{"compound": "Sr₂SnI₆", "space_group": "C2/m, No. 12", "system": "two-dimensional (2D) nanosheet, 1-layer-thick film", "method": "HSE06+D3", "electron affinity [eV]": 3.41}
{"compound": "CdHg4SeTe4", "space_group": "Imm2", "system": "(010) surface, 9.1 Å film", "method": "TM", "electron affinity [eV]": 4.26}
{"compound": "HfSnS₄", "space_group": "Pmc2₁, No. 26", "system": "two-dimensional (2D) nanosheet, layer count 3", "method": "HSE06+D3", "electron affinity [eV]": 6.02}
{"compound": "Ga₂PAs", "space_group": "P2₁/m, No. 11", "system": "(010) face, d_slab = 5.9 Å", "method": "MS-B86bl", "electron affinity [eV]": 4.67}
{"compound": "Te₂As₂S", "space_group": "R3̄m, No. 166", "system": "two-dimensional (2D) nanosheet, layer count 3", "method": "MS-PBEl", "electron affinity [eV]": 3.95}
{"compound": "Cs₂PdTeO₆", "space_group": "P3̄m1, No. 164", "system": "(112̄0) face, d_slab = 12.8 Å", "method": "HSE06", "electron affinity [eV]": 3.60}
{"compound": "SiS₂", "system": "(010) thin film, t ≈ 12 Å, outermost S atoms replaced with Te", "method": "PBEsol", "electron affinity [eV]": 3.95}
{"compound": "K₂BaCd₂Te₄", "space_group": "C2/m, No. 12", "system": "(010) face, d_slab = 6.9 Å", "method": "PBEsol", "electron affinity [eV]": 3.10}
{"compound": "MgHg2S3", "space_group": "Cmc21", "system": "(100) surface, 18.4 Å film", "method": "rev-vdW-DF2", "electron affinity [eV]": 4.99}
{"compound": "ScIrO4", "space_group": "P21/c", "system": "(001) surface, 3.5 Å film", "method": "HISS", "electron affinity [eV]": 5.19}
{"compound": "Ca₂SnTe₃", "space_group": "P3̄m1, No. 164", "system": "(112̄0) face, d_slab = 13.4 Å", "method": "r2SCAN", "electron affinity [eV]": 3.01}
{"compound": "Pd₂GeO₆", "system": "neutral O vacancy (next to 3 Pd) in a sheet, 27-atom supercell", "method": "rMGGAC", "remark": "doubtful", "electron affinity [eV]": 7.02}
{"compound": "KCNSe", "space_group": "Pbcm, No. 57", "system": "(010) face, d_slab = 10.0 Å", "method": "r2SCAN", "electron affinity [eV]": 1.58}
{"compound": "Ca₂MgS₃", "space_group": "Immm, No. 71", "system": "(100) face, d_slab = 11.6 Å", "method": "rMS-RPBEl", "electron affinity [eV]": 2.18}
{"compound": "AgZnGaSe3", "space_group": "Cm", "system": "(010) surface, 4.0 Å film", "method": "PBEsol+D3(BJ)", "electron affinity [eV]": 3.49}
{"compound": "YAgS2", "space_group": "P-421m", "system": "(001) surface, 8.2 Å film", "method": "r2SCAN", "electron affinity [eV]": 3.28}
{"compound": "Ga₂PBi", "space_group": "I4̄2d, No. 122", "system": "(110) face, d_slab = 6.2 Å", "method": "HSE06", "electron affinity [eV]": 4.40}
{"compound": "full-Heusler CsK₂Sb", "system": "(110) face, d_slab = 9.1 Å", "method": "r2SCAN", "electron affinity [eV]": 2.19, "measured": "CsK2Sb (cubic, Fm-3m): electron affinity 1.1 eV (p-type photocathode)"}
{"compound": "Cd₂OSe", "space_group": "Pnma, No. 62", "system": "(100) face, d_slab = 12.0 Å", "method": "r2SCAN+D4", "electron affinity [eV]": 4.65}
{"compound": "CsNaTe", "space_group": "P4/nmm, No. 129", "system": "(100) face, d_slab = 5.2 Å", "method": "HISS", "electron affinity [eV]": 0.99}
{"compound": "LaPdP", "space_group": "P6₃/mmc, No. 194", "system": "(112̄0) face, d_slab = 8.5 Å", "method": "r2SCAN", "electron affinity [eV]": 3.05}
{"compound": "FrNa₂P", "space_group": "Pmmn, No. 59", "system": "(100) face, d_slab = 5.0 Å", "method": "r2SCAN", "electron affinity [eV]": 1.86}
{"compound": "CaPb₂Te₃", "system": "(010) thin film, with a thickness of about 10 Å", "method": "SCAN+rVV10", "electron affinity [eV]": 3.50}
{"compound": "MgHgS2", "space_group": "Cm", "system": "(010) surface, 9.4 Å film", "method": "mTASK", "remark": "doubtful: the cell's symmetry or starting geometry may have kept it from a lower structure", "electron affinity [eV]": 3.48}